Calculated properties

formula, symmetry, system, functional, surface energy [J/m2]
(010)-oriented PdTiSi2 surface, P2_1/m, thickness t = 5.3 Å, WC, 1.65
(100)-oriented ZnSrPF surface, P4/nmm, thickness t = 8.1 Å, PET-OMat-S (machine-learned potential), 0.66